the reaction Ru(C2H5)(CO)* → Ru(C2H5)* + CO* on Ru(10-11)
functional: harmonic transition-state theory on r2SCAN+rVV10//rev-vdW-DF2
remark: the same calculation in rev-vdW-DF2 missed its lab check on barriers
base-10 logarithm of the forward reaction rate constant in s⁻¹ at 200 °C: 11.7
base-10 logarithm of the forward reaction rate constant in s⁻¹ at 300 °C: 11.9
base-10 logarithm of the forward reaction rate constant in s⁻¹ at 400 °C: 12.1
300 °C reverse rate constant per site at unit coverages, log10(k/s⁻¹): 9.1